We ran transition-state theory with Eckart tunneling on r²SCAN-D4//ωB97X-D3(BJ) on the gas-phase protolysis Ni(CH2CHCH2)2 + CH3SH → Ni(CH2CHCH2)(CH3S) + CH3CHCH2 (remark: the same calculation in ωB97M-V missed its lab check on rates) and found that its log10 k at 100 °C (high-pressure limit, k in cm³ molecule⁻¹ s⁻¹) is -16.0, its log10 k at 200 °C (high-pressure limit, k in cm³ molecule⁻¹ s⁻¹) is -15.6, its log10 k at 300 °C (high-pressure limit, k in cm³ molecule⁻¹ s⁻¹) is -15.4 and its log10 k at 400 °C (high-pressure limit, k in cm³ molecule⁻¹ s⁻¹) is -15.2.